Calculated properties

Cd2HgTe3 [Cmc21], Te antisite on the Cd site (TeCd), in the growth that favours it most by r2SCAN+rVV10 with HSE06 band edges → formation energy with Fermi level in mid gap 1.23 eV
HfCu2Se3 [C2/m], Hf antisite on the Cu site (HfCu), site 4i at 0.04 0 0.16, in the growth that favours it most by r2SCAN with HSE06 band edges (remark: further charges may be stable) → formation energy with Fermi level in mid gap 3.25 eV